tetragonal Li2MnFeO4 (I-4m2) (-2% uniaxial strain along [110]) was studied in GGA-PBE (remark: doubtful), where its DOS within ~0.2 eV of EF equals 0.490 states/eV per atom, its spin polarisation near the Fermi level equals -46.39 %, its largest local magnetic moment (spin contribution) equals 3.695 μ_B and its strain energy per atom equals 2.913 meV/atom.

bcc tungsten was studied in GGA-PBE, where its DOS within ~0.2 eV of EF equals 0.448 states/eV per atom and its average vF equals 8.004 10⁵ m/s.

Within GGA-PBE, hexagonal BaPbV2Se6 (P-6m2) (at 4 GPa) is found to have a DOS within ~0.2 eV of EF of 0.823 states/eV per atom, a spin polarisation near the Fermi level of 72.76 % and a largest local magnetic moment (spin contribution) of 0.812 μ_B.

SiC (Pmma) was studied in PBE+D3, where its DOS within ~0.2 eV of EF equals 0.199 states/eV per atom and its average vF equals 8.565 10⁵ m/s.